## WTeSe4 (space group P2/m)
optB88-vdW results
remark: doubtful: the cell and its end members may not have kept one structure
enthalpy of mixing ΔH_mix from the R-3m end members TeSe2 and WSe2: 72.78 meV per atom